Simulation summary

Calculations on a (100)-oriented surface of Au6HfMg5 (C2/m, No. 12) (20.9 Å film) with r2SCAN+SOC (remark: doubtful: it includes the strain energy of another functional's geometry) yield a surface energy γ of 0.9 J m⁻².

With HSEsol+SOC, we obtain for a (100)-oriented surface of Bi2HgSn2 (P4/mbm, No. 127) (8.6 Å film) (remark: doubtful: it includes the strain energy of another functional's geometry) a surface energy γ of 0.3 J m⁻².